Calculated properties

| Crystal | Symmetry | System | Functional | Remark | Isotropic hyperfine coupling to arsenic-75 [MHz] | ⁷⁵As anisotropic hyperfine constant b (A∥ = a + 2b) [MHz] |
|---|---|---|---|---|---|---|
| zinc-blende GaAs | F-43m | Ga on As's site next to Si on As's site, charge +1, spin 1, about Cs symmetry, nucleus: As with 4 Ga at 2.43 to 2.47 Å, 4.11 Å from the atom with the most spin, mean of 2 alike | r²SCAN on HSE06 geometries | the ground state is unsure; the isotropic part lacks core polarization; in a test radical the isotropic part was over 25% off the all-electron value | 14.3 | 9.58 |